Calculated properties

With r2SCAN, we obtain for GdTaB4 (space group Pbam) a calculated energy band gap of 0.00 eV.